First-principles data

- Ru(0001), with a quarter layer of O in hcp hollows (2×2), Ru atom (in C6H8Ru; bonded to 4 C, and to O and 3 Ru of the surface) of reacted (benzene)(1,3-cyclohexadiene)ruthenium (split into C6H8Ru (on O and Ru) and C6H6 (with no bond to the surface)), coverage 0.99 per nm²: r²SCAN+rVV10 (remark: other products may be lower) minimum Ru–C bond length 2.14 Å, distance from Ru to its farthest bonded C neighbor 2.15 Å, Ru–O bond length to the surface 2.10 Å, shortest bond length Ru-Ru (to the surface) 2.54 Å, longest bond length Ru-Ru (to the surface) 3.01 Å, height relative to the topmost heavy atom of the surface before adsorption 0.9 Å